- BaNbAs in P4/nmm, neutral arsenic vacancy defect, 48-atom supercell, elemental reference states: DFT-PBEsol formation energy 4.34 eV